According to r²SCAN+D3(BJ), monoclinic Al4S2Se3Te in Pm has a conduction-band effective mass of 0.35 m₀.